{"compound": "magnesium cadmium oxide Mg2CdO3", "space_group": "P-3m1, No. 164", "system": "(10-10) plane strained biaxially by +1.6%", "method": "r2SCAN", "remark": "without LO-TO splitting", "highest phonon wavenumber at q = 0 (without LO–TO splitting) [cm⁻¹]": 591}
{"compound": "defect stannite ZnGa2Se4", "method": "PBEsol", "lowest optical-branch frequency at the BZ center (negative for an imaginary mode) [cm⁻¹]": 77.19, "average lattice thermal conductivity at 300 K [W/m·K]": 7.789, "κL (⊥ c, 300 K) [W/m·K]": 8.399, "κph ∥ c at 300 K [W/m·K]": 6.569, "average lattice thermal conductivity of the isotopically pure crystal at 300 K [W/m·K]": 8.027}
{"compound": "CdBeSSe", "space_group": "Pmn2_1, No. 31", "system": "(001) plane strained biaxially by +1.6%", "method": "SevenNet-0 (machine-learned potential)", "E_strain [meV atom⁻¹]": 3.639, "average in-plane normal stress (+ tensile, − compressive) [GPa]": 1.665}
{"compound": "cesium sodium cadmium fluoride Cs2NaCdF6", "space_group": "Fm-3m, No. 225", "system": "at a pressure of 4 GPa", "method": "LDA", "average volume per atom [Å^3/atom]": 15.3}
{"compound": "YScSb", "space_group": "P4/nmm", "method": "LDA", "theoretical band-gap energy [eV]": 0.00}
{"compound": "hexagonal Co3N", "system": "(11-20) plane strained biaxially by -2.25%", "method": "MS1", "theoretical band-gap energy [eV]": 0.00}
{"compound": "Sc2Rh3In2 intermetallic", "space_group": "R-3m, No. 166", "method": "MACE-MPA-0 (machine-learned potential)", "remark": "without LO-TO splitting", "highest phonon wavenumber at q = 0 (without LO–TO splitting) [cm⁻¹]": 208}
{"compound": "LuSb2O4Cl", "space_group": "P4/mmm, No. 123", "method": "r2SCAN", "average volume per atom [Å^3/atom]": 15.3}
{"compound": "ordered Mg0.5Cd0.5S", "space_group": "P3m1, No. 156", "system": "-2% [1-100] uniaxial strain", "method": "CHGNet 0.3.0+D3(BJ) (machine-learned potential)", "lowest optical-branch frequency at the BZ center (negative for an imaginary mode) [cm⁻¹]": 31.21}
{"compound": "ordered InTe0.5S0.5", "space_group": "Pmn2_1, No. 31", "system": "-1% [001] uniaxial strain", "method": "HSE06", "theoretical band-gap energy [eV]": 1.91}
{"compound": "barium beryllium phosphide BaBe2P2", "space_group": "I4/mmm, No. 139", "method": "r2SCAN", "theoretical band-gap energy [eV]": 0.48}
{"compound": "In2AlBAs4", "space_group": "Amm2, No. 38", "method": "PBEsol", "isotropic shear modulus μ (Hill approximation) [GPa]": 34.78, "aggregate Young's modulus Y (VRH) [GPa]": 89.42, "Voigt-Reuss-Hill Poisson ratio ν_VRH": 0.285, "Vickers hardness (empirical model) [GPa]": 5.252, "longitudinal sound velocity vl (polycrystalline) [km s⁻¹]": 4.735, "polycrystalline shear wave velocity [km s⁻¹]": 2.595}
{"compound": "CH2ClF", "space_group": "P2_1, No. 4", "system": "at a pressure of 2 GPa", "method": "rVV10", "remark": "without LO-TO splitting", "highest phonon wavenumber at q = 0 (without LO–TO splitting) [cm⁻¹]": 3149}
{"compound": "ordered Ge0.25Si0.75", "space_group": "Pmmn, No. 59", "method": "SCAN0", "theoretical lowest direct band-gap energy E_dir [eV]": 2.079}
{"compound": "Hf4PbGeAs6", "space_group": "I-42m, No. 121", "method": "HSE06", "electronic DOS in a window of about ±0.4 eV centered on the Fermi energy [states/eV per atom]": 0.347}
{"compound": "NaCuInGaTe4", "space_group": "I-4", "method": "vdW-DF-cx", "hole eff. mass (directional harmonic avg.) [m_e]": 0.174}